Calculations on an O atom (neighbours Ga at 1.94 Å (which has 4 O), Zn at 2.07 Å (4 O), In at 2.08 Å (4 O), Zn at 2.18 Å (4 O)) in amorphous InGaZnO4 of low density (4.75 g/cm³) (defect-free, quenched sample 8, 1 eV broadening, energy scale calibrated to ZnO's measured peak) with r2SCAN with a full core hole (remark: such values missed their lab check; a learned potential made the glass) yield an oxygen K-edge XAS onset (0.25 Mb cross-section threshold) of 531.29 eV, an O K-edge XAS centroid (528–548 eV) of 538.42 eV, an O K-edge XANES peak energy (peak 1 of 3) of 534.7 eV, an O K-edge XAS peak position (peak 2 of 3) of 538.6 eV and an O K-edge XAS peak energy E$_{peak}$ (3rd of 3) of 541.9 eV.
With LAK with a full core hole on r2SCAN geometries, we obtain for an O atom (neighbours Ga at 1.87 Å (which has 4 O), Ga at 1.91 Å (4 O), Ga at 1.93 Å (4 O)) in non-crystalline In-Ga oxide of metal composition In:Ga = 1:2 (quenched, defect-free, sample ID 2, 1 eV broadening applied, energy calibrant: measured ZnO peak) (remark: such values missed their lab check; a learned potential made the glass) an oxygen K-edge XAS onset (0.25 Mb cross-section threshold) of 533.05 eV, an O K-edge XAS centroid (528–548 eV) of 538.65 eV, an O K-edge XANES peak energy (peak 1 of 2) of 534.8 eV and an O K-edge XAS peak position (peak 2 of 2) of 538.4 eV.
Calculations on the O atom (of those within 4 Å) whose 1s level changes most at an O vacancy (charge +2) in non-crystalline Ga-Zn oxide of metal composition Ga:Zn = 2:1 with LAK with a full core hole on r2SCAN geometries (remark: such values missed their lab check; a learned potential made the glass; some sites include a lasting rearrangement of the glass) yield a mean O K-edge absorption onset over the 9 sites bonded to 3 Ga (cross-section threshold 0.25 Mb, 1 eV broadening, calibrated to the measured ZnO peak) of 532.63 eV, an average O K-edge NEXAFS onset energy (3 sites each bonded to 3 Ga and 1 Zn, 0.25 Mb cross-section criterion, 1 eV broadening, aligned using the experimental ZnO peak) of 532.53 eV, an average O K-edge NEXAFS onset energy (3 sites each bonded to 1 Ga and 3 Zn, 0.25 Mb cross-section criterion, 1 eV broadening, aligned using the experimental ZnO peak) of 532.11 eV, an E$_{centroid}$ (O K-edge XAS, 528–548 eV, 1 eV broadening, calibrated to expt. ZnO peak, avg. of 34 sites) of 538.63 eV, a center of gravity of the O K-edge absorption spectrum between 528 and 548 eV (broadened by 1 eV, calibrated against the measured peak of ZnO, lowest of 34 sites) of 538.29 eV and a center of gravity of the O K-edge absorption spectrum between 528 and 548 eV (broadened by 1 eV, calibrated against the measured peak of ZnO, highest of 34 sites) of 539.12 eV.
With r2SCAN with a full core hole, we obtain for an O atom (neighbours Ga at 1.84 Å (which has 4 O), Ga at 1.90 Å (5 O), Ga at 1.91 Å (3 O); 2.96 Å from the defect) at an O vacancy (charge 0; the missing O was bonded to 1 In and 2 Ga; nearest metals Ga at 1.3 Å, Ga at 1.7 Å, In at 2.5 Å, Ga at 3.1 Å and Ga at 3.4 Å) in a-InGaZnO (In:Ga:Zn = 1:4:1) (spectrum broadened by 1 eV, photon energies calibrated using the experimental ZnO peak) (remark: such values missed their lab check; a learned potential made the glass) an oxygen K-edge XAS onset (0.25 Mb cross-section threshold) of 532.95 eV, an O K-edge XAS centroid (528–548 eV) of 538.83 eV, an O K-edge XANES peak energy (peak 1 of 2) of 535.0 eV and an O K-edge XAS peak position (peak 2 of 2) of 538.7 eV.
Calculations on an O atom (neighbours In at 2.06 Å (which has 5 O), In at 2.15 Å (6 O), In at 2.20 Å (6 O), In at 2.36 Å (6 O)) in non-crystalline In-Ga oxide of metal composition In:Ga = 2:1 (quenched, defect-free, sample ID 3, 1 eV broadening applied, energy calibrant: measured ZnO peak) with LAK with a full core hole on r2SCAN geometries (remark: such values missed their lab check; a learned potential made the glass) yield an oxygen K-edge XAS onset (0.25 Mb cross-section threshold) of 531.27 eV, an O K-edge XAS centroid (528–548 eV) of 538.19 eV, an O K-edge XANES peak energy (peak 1 of 3) of 533.0 eV, an O K-edge XAS peak position (peak 2 of 3) of 535.5 eV and an O K-edge XAS peak energy E$_{peak}$ (3rd of 3) of 538.9 eV.
Calculations on the O atom (of those within 4 Å) whose 1s level changes most at an O vacancy (charge +2) in amorphous In-Ga-Zn oxide (In:Ga:Zn = 3:1:2) with r2SCAN with a full core hole (remark: such values missed their lab check; a learned potential made the glass; some sites aren't minima in HSE06; some sites include a lasting rearrangement of the glass) yield a mean of 29 site-resolved O K-edge NEXAFS onsets (threshold of 0.25 Mb, spectra broadened by 1 eV and calibrated to the experimental peak of ZnO) of 531.71 eV, a min E$_{onset}$ of the O K edge (29 sites, σ$_{abs}$ = 0.25 Mb, broadening 1 eV, aligned to exp. ZnO peak) of 530.54 eV, an O K-edge onset (σ = 0.25 Mb, 1 eV broadening, calibrated to expt. ZnO peak, max. of 29 sites) of 532.68 eV, a standard deviation (1σ) of the O K-edge absorption onset over 29 sites of 0.52 eV, a photon energy at which the O K-edge absorption cross-section rises to 0.25 Mb (mean of the 6 sites where the absorber is bonded to 2 In, 1 Ga and 1 Zn, 1 eV broadening, calibrated on the experimental ZnO peak) of 531.95 eV and an average O K-edge NEXAFS onset energy (5 sites each bonded to 2 In and 2 Zn, 0.25 Mb cross-section criterion, 1 eV broadening, aligned using the experimental ZnO peak) of 531.45 eV.
Calculations on an O atom (neighbours Zn at 1.97 Å (which has 4 O), In at 2.10 Å (5 O), Zn at 2.10 Å (4 O), In at 2.33 Å (6 O); 1.61 Å from the defect) at an O vacancy (charge +2; the missing O was bonded to 1 In and 2 Zn; nearest metals Zn at 2.0 Å, Zn at 2.1 Å, In at 2.3 Å, Zn at 3.2 Å and In at 3.6 Å) in non-crystalline In-Zn oxide of metal composition In:Zn = 5:1 (spectrum broadened by 1 eV, photon energies calibrated using the experimental ZnO peak) with r2SCAN with half a core hole (remark: such values missed their lab check; a learned potential made the glass) yield an oxygen K-edge XAS onset (0.25 Mb cross-section threshold) of 531.20 eV, an O K-edge XAS centroid (528–548 eV) of 538.44 eV, an O K-edge XANES peak energy (peak 1 of 3) of 533.3 eV, an O K-edge XAS peak position (peak 2 of 3) of 536.3 eV and an O K-edge XAS peak energy E$_{peak}$ (3rd of 3) of 541.2 eV.
Calculations on an O atom (neighbours In at 2.07 Å (which has 6 O), In at 2.16 Å (6 O), In at 2.19 Å (5 O), In at 2.21 Å (5 O)) in non-crystalline In-Ga oxide of metal composition In:Ga = 1:1 (quenched, defect-free, sample ID 7, 1 eV broadening applied, energy calibrant: measured ZnO peak) with r2SCAN with a full core hole (remark: such values missed their lab check; a learned potential made the glass) yield an oxygen K-edge XAS onset (0.25 Mb cross-section threshold) of 531.94 eV, an O K-edge XAS centroid (528–548 eV) of 538.17 eV, an O K-edge XANES peak energy (peak 1 of 2) of 533.6 eV and an O K-edge XAS peak position (peak 2 of 2) of 538.8 eV.
Calculations on an O atom (neighbours Zn at 1.98 Å (which has 5 O), In at 2.05 Å (5 O), In at 2.14 Å (6 O), In at 2.21 Å (6 O)) in a-InGaZnO (In:Ga:Zn = 1:3:2) (quenched, defect-free, sample ID 6, 1 eV broadening applied, energy calibrant: measured ZnO peak) with r2SCAN with half a core hole (remark: such values missed their lab check; a learned potential made the glass) yield an oxygen K-edge XAS onset (0.25 Mb cross-section threshold) of 531.97 eV, an O K-edge XAS centroid (528–548 eV) of 538.95 eV, an O K-edge XANES peak energy (peak 1 of 3) of 534.0 eV, an O K-edge XAS peak position (peak 2 of 3) of 537.5 eV and an O K-edge XAS peak energy E$_{peak}$ (3rd of 3) of 540.3 eV.
Calculations on an O atom (neighbours Ga at 1.82 Å (which has 4 O), Ga at 1.97 Å (6 O), Ga at 1.98 Å (5 O)) in amorphous form of Ga$_{2}$O$_{3}$ (quenched, defect-free, sample ID 5, 1 eV broadening applied, energy calibrant: measured ZnO peak) with r2SCAN with a full core hole (remark: such values missed their lab check; a learned potential made the glass) yield an oxygen K-edge XAS onset (0.25 Mb cross-section threshold) of 532.56 eV, an O K-edge XAS centroid (528–548 eV) of 538.91 eV, an O K-edge XANES peak energy (peak 1 of 4) of 534.9 eV, an O K-edge XAS peak position (peak 2 of 4) of 539.6 eV, an O K-edge XAS peak energy E$_{peak}$ (3rd of 4) of 541.8 eV and a X-ray absorption peak energy E$_{p}$ (O K edge, 4th of 4 peaks) of 546.8 eV.
Calculations on an O atom (neighbours Ga at 1.82 Å (which has 4 O), Zn at 1.89 Å (4 O), Zn at 1.96 Å (4 O)) in non-crystalline Ga-Zn oxide of metal composition Ga:Zn = 1:1 (quenched, defect-free, sample ID 4, 1 eV broadening applied, energy calibrant: measured ZnO peak) with r2SCAN with half a core hole (remark: such values missed their lab check; a learned potential made the glass) yield an oxygen K-edge XAS onset (0.25 Mb cross-section threshold) of 532.35 eV, an O K-edge XAS centroid (528–548 eV) of 539.04 eV, an O K-edge XANES peak energy (peak 1 of 2) of 537.4 eV and an O K-edge XAS peak position (peak 2 of 2) of 544.1 eV.
With r2SCAN with half a core hole, we obtain for an O atom (neighbours Ga at 1.82 Å (which has 4 O), Zn at 1.97 Å (5 O), In at 2.13 Å (6 O)) in a-InGaZnO (In:Ga:Zn = 3:2:1) (quenched, defect-free, sample ID 2, 1 eV broadening applied, energy calibrant: measured ZnO peak) (remark: such values missed their lab check; a learned potential made the glass) an oxygen K-edge XAS onset (0.25 Mb cross-section threshold) of 532.21 eV, an O K-edge XAS centroid (528–548 eV) of 538.71 eV, an O K-edge XANES peak energy (peak 1 of 2) of 535.6 eV and an O K-edge XAS peak position (peak 2 of 2) of 538.2 eV.
Calculations on an O atom (neighbours Ga at 1.89 Å (which has 4 O), Zn at 1.97 Å (3 O), Zn at 2.06 Å (4 O), Zn at 2.28 Å (5 O); 2.22 Å from the defect) at an O vacancy (charge +2; the missing O was bonded to 4 Zn; nearest metals Zn at 2.1 Å, Zn at 2.4 Å, Zn at 2.6 Å, Zn at 3.0 Å and Ga at 3.2 Å) in non-crystalline Ga-Zn oxide of metal composition Ga:Zn = 1:5 (spectrum broadened by 1 eV, photon energies calibrated using the experimental ZnO peak) with r2SCAN with a full core hole (remark: such values missed their lab check; a learned potential made the glass; includes a lasting rearrangement of the glass) yield an oxygen K-edge XAS onset (0.25 Mb cross-section threshold) of 532.30 eV, an O K-edge XAS centroid (528–548 eV) of 538.38 eV, an O K-edge XANES peak energy (peak 1 of 4) of 533.7 eV, an O K-edge XAS peak position (peak 2 of 4) of 537.8 eV, an O K-edge XAS peak energy E$_{peak}$ (3rd of 4) of 541.4 eV and a X-ray absorption peak energy E$_{p}$ (O K edge, 4th of 4 peaks) of 545.3 eV.
With r2SCAN with a full core hole, we obtain for an O atom (neighbours In at 2.09 Å (which has 6 O), In at 2.16 Å (5 O), In at 2.18 Å (5 O), In at 2.26 Å (7 O)) in a-InGaZnO (In:Ga:Zn = 4:1:1) (quenched structure 7 without defects, reorganized into a lower-energy form, spectrum broadened by 1 eV, energy scale aligned using the measured ZnO peak) (remark: such values missed their lab check; a learned potential made the glass) an oxygen K-edge XAS onset (0.25 Mb cross-section threshold) of 531.56 eV, an O K-edge XAS centroid (528–548 eV) of 538.52 eV, an O K-edge XANES peak energy (peak 1 of 2) of 533.1 eV and an O K-edge XAS peak position (peak 2 of 2) of 539.1 eV.
With r2SCAN with a full core hole, we obtain for an O atom (neighbours Ga at 1.80 Å (which has 4 O), Ga at 1.83 Å (5 O), Zn at 2.07 Å (4 O)) in non-crystalline Ga-Zn oxide of metal composition Ga:Zn = 5:1 (quenched, defect-free, sample ID 4, 1 eV broadening applied, energy calibrant: measured ZnO peak) (remark: such values missed their lab check; a learned potential made the glass) an oxygen K-edge XAS onset (0.25 Mb cross-section threshold) of 532.48 eV, an O K-edge XAS centroid (528–548 eV) of 538.95 eV, an O K-edge XANES peak energy (peak 1 of 3) of 534.2 eV, an O K-edge XAS peak position (peak 2 of 3) of 539.0 eV and an O K-edge XAS peak energy E$_{peak}$ (3rd of 3) of 546.7 eV.
With r2SCAN with a full core hole, we obtain for an O atom (of a hydroxyl; neighbours In at 2.18 Å (which has 5 O), In at 2.26 Å (6 O), In at 2.26 Å (6 O); H at 1.032 Å; 1.03 Å from the defect) at interstitial H (charge +1; as a hydroxyl; nearest metals In at 2.4 Å, Zn at 2.5 Å, In at 2.6 Å, In at 2.7 Å and In at 3.0 Å) in amorphous In-Ga-Zn oxide (In:Ga:Zn = 5:1:6) (1 eV broadening, energy scale calibrated to ZnO's measured peak) (remark: such values missed their lab check; a learned potential made the glass) an oxygen K-edge XAS onset (0.25 Mb cross-section threshold) of 532.51 eV, an O K-edge XAS centroid (528–548 eV) of 539.67 eV, an O K-edge XANES peak energy (peak 1 of 4) of 533.7 eV, an O K-edge XAS peak position (peak 2 of 4) of 535.9 eV, an O K-edge XAS peak energy E$_{peak}$ (3rd of 4) of 538.6 eV and a X-ray absorption peak energy E$_{p}$ (O K edge, 4th of 4 peaks) of 546.8 eV.
With LAK with a full core hole on r2SCAN geometries, we obtain for an O atom (neighbours Zn at 1.97 Å (which has 4 O), Zn at 2.03 Å (4 O), In at 2.05 Å (4 O), Zn at 2.05 Å (4 O)) in non-crystalline In-Zn oxide of metal composition In:Zn = 1:2 (quenched, defect-free, sample ID 5, 1 eV broadening applied, energy calibrant: measured ZnO peak) (remark: such values missed their lab check; a learned potential made the glass) an oxygen K-edge XAS onset (0.25 Mb cross-section threshold) of 531.39 eV, an O K-edge XAS centroid (528–548 eV) of 538.37 eV, an O K-edge XANES peak energy (peak 1 of 3) of 534.3 eV, an O K-edge XAS peak position (peak 2 of 3) of 537.5 eV and an O K-edge XAS peak energy E$_{peak}$ (3rd of 3) of 539.5 eV.
Calculations on the O atom (of those within 4 Å) whose 1s level changes most at an O vacancy (charge +2) in non-crystalline In-Zn oxide of metal composition In:Zn = 1:1 with r2SCAN with a full core hole (remark: such values missed their lab check; a learned potential made the glass; some sites aren't minima in HSE06; some sites include a lasting rearrangement of the glass) yield a mean of 32 site-resolved O K-edge NEXAFS onsets (threshold of 0.25 Mb, spectra broadened by 1 eV and calibrated to the experimental peak of ZnO) of 531.38 eV, a min E$_{onset}$ of the O K edge (32 sites, σ$_{abs}$ = 0.25 Mb, broadening 1 eV, aligned to exp. ZnO peak) of 530.22 eV, an O K-edge onset (σ = 0.25 Mb, 1 eV broadening, calibrated to expt. ZnO peak, max. of 32 sites) of 532.16 eV, a standard deviation (1σ) of the O K-edge absorption onset over 32 sites of 0.41 eV, an average O K-edge NEXAFS onset energy (9 sites each bonded to 2 In and 2 Zn, 0.25 Mb cross-section criterion, 1 eV broadening, aligned using the experimental ZnO peak) of 531.47 eV and a mean O K-edge absorption onset over the 4 sites bonded to 3 In (cross-section threshold 0.25 Mb, 1 eV broadening, calibrated to the measured ZnO peak) of 531.04 eV.
With r2SCAN with a full core hole, we obtain for an O atom (neighbours Ga at 1.83 Å (which has 4 O), In at 2.13 Å (5 O), In at 2.16 Å (5 O)) in a-InGaZnO (In:Ga:Zn = 2:1:1) (quenched, defect-free, sample ID 7, 1 eV broadening applied, energy calibrant: measured ZnO peak) (remark: such values missed their lab check; a learned potential made the glass) an oxygen K-edge XAS onset (0.25 Mb cross-section threshold) of 531.90 eV, an O K-edge XAS centroid (528–548 eV) of 538.46 eV, an O K-edge XANES peak energy (peak 1 of 4) of 533.7 eV, an O K-edge XAS peak position (peak 2 of 4) of 536.0 eV, an O K-edge XAS peak energy E$_{peak}$ (3rd of 4) of 537.9 eV and a X-ray absorption peak energy E$_{p}$ (O K edge, 4th of 4 peaks) of 545.5 eV.
Calculations on an O atom (neighbours Zn at 1.93 Å (which has 4 O), Zn at 1.98 Å (4 O), Zn at 2.03 Å (4 O), In at 2.25 Å (5 O)) in amorphous In-Zn oxide (In:Zn = 1:3) (defect-free, quenched sample 7, 1 eV broadening, energy scale calibrated to ZnO's measured peak) with r2SCAN with a full core hole (remark: such values missed their lab check; a learned potential made the glass) yield an oxygen K-edge XAS onset (0.25 Mb cross-section threshold) of 531.98 eV, an O K-edge XAS centroid (528–548 eV) of 538.38 eV, an O K-edge XANES peak energy (peak 1 of 4) of 534.5 eV, an O K-edge XAS peak position (peak 2 of 4) of 536.3 eV, an O K-edge XAS peak energy E$_{peak}$ (3rd of 4) of 544.5 eV and a X-ray absorption peak energy E$_{p}$ (O K edge, 4th of 4 peaks) of 547.2 eV.
Calculations on an O atom (neighbours Zn at 1.83 Å (which has 3 O), Zn at 1.90 Å (4 O), Zn at 1.98 Å (4 O); 2.98 Å from the defect) at an O vacancy (charge +2; the missing O was bonded to 4 Zn; nearest metals Zn at 1.9 Å, Zn at 2.1 Å, Zn at 2.4 Å, Zn at 3.0 Å and Zn at 3.3 Å) in non-crystalline Ga-Zn oxide of metal composition Ga:Zn = 1:2 (spectrum broadened by 1 eV, photon energies calibrated using the experimental ZnO peak) with LAK with a full core hole on r2SCAN geometries (remark: such values missed their lab check; a learned potential made the glass) yield an oxygen K-edge XAS onset (0.25 Mb cross-section threshold) of 530.96 eV, an O K-edge XAS centroid (528–548 eV) of 538.57 eV, an O K-edge XANES peak energy (peak 1 of 4) of 534.0 eV, an O K-edge XAS peak position (peak 2 of 4) of 536.1 eV, an O K-edge XAS peak energy E$_{peak}$ (3rd of 4) of 542.0 eV and a X-ray absorption peak energy E$_{p}$ (O K edge, 4th of 4 peaks) of 545.6 eV.
Calculations on an O atom (neighbours In at 2.09 Å (which has 5 O), In at 2.21 Å (6 O), In at 2.27 Å (6 O), In at 2.28 Å (6 O)) in a-InGaZnO (In:Ga:Zn = 4:2:3) (quenched, defect-free, sample ID 5, 1 eV broadening applied, energy calibrant: measured ZnO peak) with LAK with a full core hole on r2SCAN geometries (remark: such values missed their lab check; a learned potential made the glass) yield an oxygen K-edge XAS onset (0.25 Mb cross-section threshold) of 531.29 eV, an O K-edge XAS centroid (528–548 eV) of 538.42 eV, an O K-edge XANES peak energy (peak 1 of 4) of 533.1 eV, an O K-edge XAS peak position (peak 2 of 4) of 537.8 eV, an O K-edge XAS peak energy E$_{peak}$ (3rd of 4) of 540.1 eV and a X-ray absorption peak energy E$_{p}$ (O K edge, 4th of 4 peaks) of 544.8 eV.
With LAK with a full core hole on r2SCAN geometries, we obtain for an O atom (neighbours Ga at 1.86 Å (which has 4 O), Zn at 2.06 Å (4 O), In at 2.12 Å (6 O), In at 2.23 Å (6 O)) in a-InGaZnO (In:Ga:Zn = 1:1:2) (quenched, defect-free, sample ID 5, 1 eV broadening applied, energy calibrant: measured ZnO peak) (remark: such values missed their lab check; a learned potential made the glass) an oxygen K-edge XAS onset (0.25 Mb cross-section threshold) of 532.61 eV, an O K-edge XAS centroid (528–548 eV) of 538.50 eV, an O K-edge XANES peak energy (peak 1 of 2) of 534.8 eV and an O K-edge XAS peak position (peak 2 of 2) of 538.6 eV.
With r2SCAN with a full core hole, we obtain for an O atom (neighbours Ga at 1.84 Å (which has 4 O), In at 2.01 Å (4 O), In at 2.31 Å (6 O)) in a-InGaZnO (In:Ga:Zn = 2:1:3) (quenched, defect-free, sample ID 6, 1 eV broadening applied, energy calibrant: measured ZnO peak) (remark: such values missed their lab check; a learned potential made the glass) an oxygen K-edge XAS onset (0.25 Mb cross-section threshold) of 531.12 eV, an O K-edge XAS centroid (528–548 eV) of 538.62 eV, an O K-edge XANES peak energy (peak 1 of 2) of 534.2 eV and an O K-edge XAS peak position (peak 2 of 2) of 545.9 eV.
With LAK with a full core hole on r2SCAN geometries, we obtain for an O atom (neighbours Ga at 1.86 Å (which has 4 O), In at 2.08 Å (5 O), In at 2.09 Å (6 O)) in amorphous In-Ga-Zn oxide (In:Ga:Zn = 2:3:1) (defect-free, quenched sample 5, 1 eV broadening, energy scale calibrated to ZnO's measured peak) (remark: such values missed their lab check; a learned potential made the glass) an oxygen K-edge XAS onset (0.25 Mb cross-section threshold) of 531.73 eV, an O K-edge XAS centroid (528–548 eV) of 538.56 eV, an O K-edge XANES peak energy (peak 1 of 3) of 533.8 eV, an O K-edge XAS peak position (peak 2 of 3) of 539.7 eV and an O K-edge XAS peak energy E$_{peak}$ (3rd of 3) of 544.9 eV.
With r2SCAN with half a core hole, we obtain for an O atom (neighbours Ga at 1.86 Å (which has 4 O), Zn at 2.02 Å (4 O), Zn at 2.03 Å (4 O), Zn at 2.11 Å (4 O)) in a-InGaZnO (In:Ga:Zn = 1:3:6) (quenched, defect-free, sample ID 8, 1 eV broadening applied, energy calibrant: measured ZnO peak) (remark: such values missed their lab check; a learned potential made the glass) an oxygen K-edge XAS onset (0.25 Mb cross-section threshold) of 532.67 eV, an O K-edge XAS centroid (528–548 eV) of 538.88 eV, an O K-edge XANES peak energy (peak 1 of 4) of 534.8 eV, an O K-edge XAS peak position (peak 2 of 4) of 536.8 eV, an O K-edge XAS peak energy E$_{peak}$ (3rd of 4) of 541.9 eV and a X-ray absorption peak energy E$_{p}$ (O K edge, 4th of 4 peaks) of 545.2 eV.
With r2SCAN with a full core hole, we obtain for an O atom (neighbours Ga at 1.84 Å (which has 4 O), In at 2.11 Å (5 O), In at 2.22 Å (5 O)) in a-InGaZnO (In:Ga:Zn = 2:2:1) (quenched, defect-free, sample ID 6, 1 eV broadening applied, energy calibrant: measured ZnO peak) (remark: such values missed their lab check; a learned potential made the glass) an oxygen K-edge XAS onset (0.25 Mb cross-section threshold) of 531.70 eV, an O K-edge XAS centroid (528–548 eV) of 538.22 eV, an O K-edge XANES peak energy (peak 1 of 3) of 534.0 eV, an O K-edge XAS peak position (peak 2 of 3) of 537.7 eV and an O K-edge XAS peak energy E$_{peak}$ (3rd of 3) of 544.3 eV.
Calculations on an O atom (neighbours Ga at 1.82 Å (which has 4 O), Ga at 1.85 Å (4 O), Zn at 1.97 Å (4 O)) in a-InGaZnO (In:Ga:Zn = 1:2:1) (quenched, defect-free, sample ID 5, 1 eV broadening applied, energy calibrant: measured ZnO peak) with r2SCAN with half a core hole (remark: such values missed their lab check; a learned potential made the glass) yield an oxygen K-edge XAS onset (0.25 Mb cross-section threshold) of 532.74 eV, an O K-edge XAS centroid (528–548 eV) of 539.55 eV, an O K-edge XANES peak energy (peak 1 of 4) of 535.1 eV, an O K-edge XAS peak position (peak 2 of 4) of 537.6 eV, an O K-edge XAS peak energy E$_{peak}$ (3rd of 4) of 540.3 eV and a X-ray absorption peak energy E$_{p}$ (O K edge, 4th of 4 peaks) of 547.2 eV.
With r2SCAN with a full core hole, we obtain for an O atom (neighbours Ga at 1.89 Å (which has 4 O), Ga at 1.92 Å (4 O), In at 2.25 Å (5 O), In at 2.53 Å (5 O); 2.51 Å from the defect) at an O vacancy (charge +2; the missing O was bonded to 1 In and 3 Ga; nearest metals In at 2.0 Å, Ga at 2.2 Å, Ga at 2.4 Å, Ga at 2.8 Å and Ga at 3.3 Å) in non-crystalline In-Ga oxide of metal composition In:Ga = 1:5 (spectrum broadened by 1 eV, photon energies calibrated using the experimental ZnO peak) (remark: such values missed their lab check; a learned potential made the glass; includes a lasting rearrangement of the glass) an oxygen K-edge XAS onset (0.25 Mb cross-section threshold) of 532.36 eV, an O K-edge XAS centroid (528–548 eV) of 538.42 eV, an O K-edge XANES peak energy (peak 1 of 3) of 533.5 eV, an O K-edge XAS peak position (peak 2 of 3) of 537.1 eV and an O K-edge XAS peak energy E$_{peak}$ (3rd of 3) of 540.1 eV.